Simulation summary

## Fe2LaCaO6 (No. 225)
MACE-MPA-0 (machine-learned potential) results
bulk modulus: 160 GPa

## SnSi7 (Pmm2)
r²SCAN results
bulk modulus: 87 GPa

## Hg4PTe2Br (Pmm2)
PET-MAD-S 1.6 (machine-learned potential) results
bulk modulus: 31 GPa

## Ge2SSe (Pmn21)
rVV10 results
bulk modulus: 29 GPa

## BAlAs2 (No. 115)
LDA results
bulk modulus: 97 GPa

## GaAs (No. 225), cell parameters taken from InAs
PET-MAD-S 1.6 (machine-learned potential) results
bulk modulus: 25 GPa
lab value: unstrained GaAs (cubic, F-43m): bulk modulus 75 GPa

## inverse perovskite InSc3N
MACE-MPA-0 (machine-learned potential) results
bulk modulus: 101 GPa

## CaLa2HfO6 (P21/c)
MACE-MPA-0 (machine-learned potential) results
bulk modulus: 131 GPa

## MnCo6Ni5 (P3m1)
PET-OMat-S (machine-learned potential) results
bulk modulus: 161 GPa

## GaInLu2O6 (No. 187)
SevenNet-0 (machine-learned potential) results
bulk modulus: 158 GPa

## AlFeLa2O6 (No. 225)
PET-OMat-S (machine-learned potential) results
remark: not the ground state
bulk modulus: 165 GPa

## CoAl3 (P4/mmm)
PBE results
bulk modulus: 106 GPa

## BaSrZrTiO6 (P42/mmc)
rigid-ion Morse (force field) results
bulk modulus: 171 GPa

## Sr6SiN2S (No. 123)
PBEsol results
bulk modulus: 49 GPa

## Zn2Cd3S4Se (No. 160)
Stillinger-Weber (force field) results
bulk modulus: 72 GPa

## Hf2GeSiS2 (No. 115)
PET-OMat-S (machine-learned potential) results
bulk modulus: 129 GPa

## V3ZrSi4 (No. 6)
PET-MAD-S 1.6 (machine-learned potential) results
bulk modulus: 164 GPa

## VHf3N4 (No. 221)
r²SCAN results
remark: doubtful
bulk modulus: 294 GPa

## TiZrPb2O6 (No. 123)
PBEsol results
bulk modulus: 179 GPa
lab value: PbZr0.5Ti0.5O3 (alloy): bulk modulus 76 GPa (ceramic, sample possibly porous)

## SnGeSi2O8 (Immm)
PBEsol results
bulk modulus: 248 GPa

## MoWO6 (No. 11)
MACE-MPA-0 (machine-learned potential) results
bulk modulus: 135 GPa

## SnNiAg2 (No. 6)
SevenNet-0 (machine-learned potential) results
bulk modulus: 77 GPa

## NaSnSb (P63mc)
PBE results
bulk modulus: 22 GPa

## β-AlLi (No. 227)
PET-OMAD-S (machine-learned potential) results
bulk modulus: 47 GPa